Computed values

* Ba2Ti3Ta4O18 (P21/c): r2SCAN ΔE(VB1–VB2) 0.00 eV
* Li4ZnCl6 (Cc): r2SCAN ΔE(VB1–VB2) 0.00 eV
* Tl2AgAlCl6 (P-3m1): r2SCAN+rVV10 ΔE(VB1–VB2) 0.00 eV
* C16H12O2 (P21): r2SCAN+rVV10 ΔE(VB1–VB2) 0.00 eV
* FrAuO2 (Cmcm): r2SCAN+rVV10 ΔE(VB1–VB2) 0.00 eV
* C4H2N4S4 (C2/c): r2SCAN+rVV10 ΔE(VB1–VB2) 0.00 eV
* SrB2S4 (P21/c): r2SCAN ΔE(VB1–VB2) 0.00 eV
* Ba2IF3 (P-3m1): r2SCAN ΔE(VB1–VB2) 0.00 eV